{"compound": "Ga-Zn-O in the amorphous phase (Ga:Zn at. ratio 5:1)", "system": "Ga atom (bonded to 4 O; 2.81 Å from the defect) at interstitial H (charge +1; as a hydroxyl; nearest metals Ga at 2.5 Å, Ga at 2.5 Å, Ga at 2.8 Å, Zn at 3.1 Å and Zn at 3.3 Å)", "method": "r2SCAN meta-GGA", "remark": "not checked against measurements; a learned potential made the glass; without the cell's charged background, about 0.2 eV higher per unit of positive charge; with the core hole its sign may differ", "initial-state Ga 1s core-level binding energy shift relative to the Ga average in the defect-free film [eV]": -0.27, "initial-state contribution to the Ga 1s binding energy shift, referenced to the same atom with no defect present [eV]": 0.08}
{"compound": "amorphous Ga2O3", "system": "Ga atom (bonded to 6 O; 3.05 Å from the defect) at an O vacancy holding one H (charge +1; as H on metal; the missing O was bonded to 3 Ga; nearest metals Ga at 1.9 Å, Ga at 2.1 Å, Ga at 2.1 Å, Ga at 3.0 Å and Ga at 3.2 Å)", "method": "r2SCAN meta-GGA", "remark": "not checked against measurements; a learned potential made the glass; without the cell's charged background, about 0.2 eV higher per unit of positive charge; with the core hole its sign may differ", "initial-state Ga 1s core-level binding energy shift relative to the Ga average in the defect-free film [eV]": -0.22, "initial-state contribution to the Ga 1s binding energy shift, referenced to the same atom with no defect present [eV]": 0.10}